{"compound": "a-InGaZnO4 (cooling rate 3 K/ps)", "system": "O atom (bonded to 1 In, 1 Ga and 1 Zn; to 2 Ga and 1 Zn without the defect; 1.90 Å from the defect) at an O vacancy (charge +2; the missing O was bonded to 1 In, 1 Ga and 2 Zn; nearest metals Zn at 2.1 Å, In at 2.2 Å, Zn at 2.3 Å, Ga at 2.6 Å and Ga at 3.6 Å)", "method": "LAK on r²SCAN geometries", "remark": "such values missed their lab check; a learned potential made the glass; includes a lasting rearrangement of the glass", "quadrupole coupling C_Q of ¹⁷O [MHz]": 5.50}